Calculated properties

Task: estimate the BLYP result for orthorhombic Nb2 Ta1 (Cmmm) (remark: doubtful: it includes the strain energy of another functional's geometry).
Answer: energy of formation 0.0 eV per atom

Task: estimate the PBEsol result for hexagonal Al1 Cu1 Ni1 Ti1 (P6̄m2).
Answer: resistivity at 300 K 62 μΩ cm

Q: What does PBEsol give for trigonal Al1 Ca1 Ge1 H1 (P3m1)?
A: The volume is 17 Å³ per atom.

Task: estimate the r2SCAN+rVV10 result for rhombohedral Mg5 Se4 Te1 (R3m).
Answer: hole mass (harmonic mean over directions) 0.528 m_e

Task: estimate the r2SCAN+rVV10 result for tetragonal Co1 Mn1 Se2 (P4̄m2) (remark: doubtful: it relaxed to a cell whose proportions differ from the given one's by over 8%).
Answer: volume 22 Å³ per atom

Task: estimate the r2SCAN result for Rb2AuCl (R3m).
Answer: energy of formation -1.2 eV per atom

Task: estimate the PET-OMat-S+D3(BJ) (machine-learned potential) result for orthorhombic B1 Cl2 F1 (Cmcm) (at p = 6 GPa).
Answer: lowest optical phonon at the zone centre (negative if imaginary) 73.91 cm⁻¹

Q: What does r2SCAN+D3(BJ) give for Hf6TeSe3 (Amm2) (+1.5% biaxial strain in the (001) plane) (remark: without LO-TO splitting)?
A: The top optical phonon is 204 cm⁻¹.